Simulation summary

| Crystal | Space group | System | Theory | Remark | Result |
|---|---|---|---|---|---|
| Si₃H₈* dissociation to SiH₃SiH₂SiH₂* + H* over Br-precovered (8.8 nm⁻²), Si-terminated C54-TiSi₂(111) | - | surface cell area 1.36 nm² | optB88-vdW//rev-vdW-DF2 | the same calculation in rev-vdW-DF2 missed its lab check on clean surfaces' barriers; the layer has a lower arrangement that the search missed; the surface itself rearranges; counts from the reactant's rearranged layer; the top may be too high, as its layer is in a higher form than the reactant's; the search may have missed a lower arrangement of the layer; may include a further rebuilding of the surface; the layer is metastable; it binds differently on the clean surface | coverage-induced shift of the transition-state energy from its clean-surface value, both relative to the gas phase 2.31 eV |
| initially bare MgO(100), then modified (O replaced by 2 F: 0.7 per nm²) | - | recoil ejection of F from the surface, kick along the outward normal to the F atom, which has 2 F-Mg bonds to the surface and is outermost, 1.41 nm² cell at 0 K | r2SCAN molecular dynamics | not checked against measurements; it probably comes clear as an ion, and the cost of making it neutral is counted; from the kinematics of one elastic head-on hit from behind, so not a sputtering threshold | binary-collision lower limit on the He ion energy needed for the threshold recoil 12.4 eV; binary-collision lower limit on the Ne ion energy needed for the threshold recoil 7.12 eV; binary-collision lower limit on the Ar ion energy needed for the threshold recoil 8.14 eV; binary-collision lower limit on the Kr ion energy needed for the threshold recoil 11.8 eV; binary-collision lower limit on the Xe ion energy needed for the threshold recoil 16.1 eV; threshold electron energy for knock-on ejection 58.3 keV |
| BN | F-43m | vacancy of N, net spin 0 μB at charge +1 and 1 μB at charge 0 | DFT (r2SCAN) | such energies were too low in their lab check | vertical PL energy, conduction band electron captured by the defect at q = +1 0.32 eV; vertical optical ionization energy, electron to the conduction band, initial charge state 0 2.04 eV; vertical emission energy for radiative hole capture at charge state 0 2.96 eV; vertical optical ionization energy, hole to the valence band, initial charge state +1 4.68 eV |
| diamond cubic Si | - | Au_Si-Liᵢ pair, charge -1, spin 1/2, about C1 symmetry, nucleus: Si with 3 Si at 2.32 to 2.36 Å, 1 Au at 2.41 Å and 1 Li at 2.69 Å, 3.81 Å from the atom with the most spin | PBEsol on HSE06 geometries | rough, as it's sensitive to the k-mesh; the isotropic part lacks core polarization | ²⁹Si a_iso -19.4 MHz; ²⁹Si anisotropic hyperfine parameter b (with A∥ = a + 2b) -6.79 MHz |
| clean Si(001)-(2×1) with a top layer of As | - | reaction Ga (adatom) + As (top layer) → Ga (top layer) + As (adatom) (an adatom's exchange into the top layer), 2.36 nm² surface cell | transition-state theory on RPBE//r2SCAN+rVV10 | not checked against measurements | log k (base 10, s⁻¹), 400 °C 1.4; log k (base 10, s⁻¹), 600 °C 4.0; log k (base 10, s⁻¹), 800 °C 5.6; log k (base 10, s⁻¹), 1000 °C 6.7 |
| La-Mo co-doped m-ZrO₂ (P21/c), 12.5 cat% La and 6.25 cat% Mo | - | zero pressure, one Zr₂₆La₄Mo₂O₆₄ SQS | r2SCAN+rVV10 | the monoclinic phase is strongly distorted | density 5.868 g/cm^3; effective polar phonon frequency ω_eff 257 cm^-1 |
| aqueous-phase [Ga(C₄H₁₃N₃)(H₂O)₃]3+ | - | octahedral, singlet, ligand bound by 3 amine N; ligand, in any protonation state: diethylenetriamine | ωB97M-V/SMD//B3LYP-D4 with 12 explicit outer waters | - | summed IAO partial charge of the outer waters 0.63 e |
| ZnInGaO₄ | R3m, rhombohedral | oxygen vacancies, ordered configuration, O site (1 Zn, 3 In neighbors), charge state q = 0, n_def = 1 × 10²⁰ cm⁻³ | r2SCAN + T-matrix and Boltzmann transport | this method missed its lab check; the real, disordered material conducts heat much less well; a lower structure may have been missed; this charge state may not be the stable one | average inverse relaxation time for phonon-defect scattering at 0.5 THz 0.090 ns⁻¹; average inverse relaxation time for phonon-defect scattering at 1 THz 2.7 ns⁻¹ |